Calculated properties

## CH3N(CH2)CH3* → CH3N(CH2)CH2* + H* on Al/Cu-terminated η2-CuAl(001) (axes b < c < a)
r2SCAN+rVV10//rev-vdW-DF2 results
remark: the same calculation in rev-vdW-DF2 missed its lab check
activation energy from the adsorbed reactant: 1.49 eV

## In-Ga-Zn oxide (amorphous, 1:2:1 metal atomic ratio), Zn atom (neighbours O at 1.99, 1.99, 2.01 and 2.08 Å; nearest metal Ga at 2.80 Å; 2.92 Å from the defect) at interstitial H (charge +1; as a hydroxyl; nearest metals Ga at 2.5 Å, Ga at 2.5 Å, Zn at 2.9 Å, In at 3.0 Å and In at 4.0 Å)
r2SCAN ΔSCF results
remark: not checked against measurements; a learned potential made the glass; includes a lasting rearrangement of the glass; without the cell's charged background, about 0.2 eV higher per unit of positive charge
XPS chemical shift ΔEb of the Zn 2p level relative to its mean in the defect-free film: 0.30 eV

## In-Ga-Zn oxide (amorphous, 5:1:6 metal atomic ratio), O atom (bonded to 1 In, 1 Ga and 1 Zn; 2.08 Å from the defect) at interstitial H (charge -1; as a hydroxyl; nearest metals In at 2.7 Å, Zn at 2.7 Å, Ga at 2.8 Å, Zn at 2.8 Å and Zn at 3.3 Å)
r2SCAN results
remark: not checked against measurements; a learned potential made the glass; it may ionize in a larger cell; metals trap two of the electrons, and in HSE06 such forms are almost never as stable as charge +1; without the cell's charged background, about 0.2 eV higher per unit of positive charge; with the core hole its sign may differ
O 1s BE shift (initial state only) vs. mean O BE of the defect-free film: -0.07 eV
initial-state ΔBE(O 1s) vs. the same atom without the defect: 0.21 eV

## amorphous In-Ga oxide (In:Ga = 2:1), In atom (bonded to 6 O; 2.55 Å from the defect) at interstitial H (charge +1; as a hydroxyl; nearest metals In at 2.3 Å, In at 2.5 Å, In at 2.8 Å, In at 2.8 Å and In at 2.8 Å)
HSE06 on r2SCAN geometries results
remark: such values missed their lab check, which had only other elements; a learned potential made the glass
¹¹⁵In nuclear quadrupole coupling constant (C_Q): 243 MHz